DFT results

With r²SCAN+rVV10 with HSE06 band edges, we obtain for a barium vacancy (V(Ba)) in Ba5 Sn1 Te6 (C2/m) (site 2a at 0 0 0) (remark: further charges may be stable) an ε(2+/4+) − E_v of 0.35 eV and an E_c − ε(2+/4+) of 1.95 eV.
Calculations on Sr on La's site in rhombohedral LaAlO3 (R-3c) with PBE0 yield an ε(0/+) − E_v of 0.47 eV and an acceptor ionization energy (-/0) of 0.58 eV.
With HSE06, we obtain for a zinc vacancy (V(Zn)) in double perovskite strontium zinc tungstate (P2_1/c) (remark: The perfect crystal gains by a distortion that a defect or a carrier set off in another calculation, so it is probably unstable at 0 K, and these numbers are for the undistorted form) an ε(2+/4+) − E_v of 1.12 eV, an E_c − ε(2+/4+) of 3.46 eV, an ε(+/2+) − E_v of 1.15 eV and an E_c − ε(+/2+) of 3.43 eV.
With HSE06, we obtain for N on Ge's site in CaMgGe (Pnma) (remark: further charges may be stable) an ε(0/+) − E_v of 0.04 eV and a donor ionization energy (0/+) of 0.25 eV.
Calculations on interstitial Sc in Y3ScO6 (R-3) with r²SCAN with HSE06 band edges yield an ε(2+/3+) − E_v of 3.82 eV and an E_c − ε(2+/3+) of 2.40 eV.
Calculations on substitutional manganese on the bismuth site (Mn(Bi)) in bismuth tellurium iodide (BiTeI) (P2_1/m) with r²SCAN+rVV10 with HSE06 band edges yield an ε(0/+) − E_v of 0.35 eV and a donor ionization energy (0/+) of 1.38 eV.
With HSE06, we obtain for interstitial Pt in amorphous ZrO2 (mean over sites) (remark: this method failed its lab check; a learned potential made the glass) an acceptor ionization energy (-/0) of 4.55 eV and an E_c − ε(-/0) of 0.66 eV.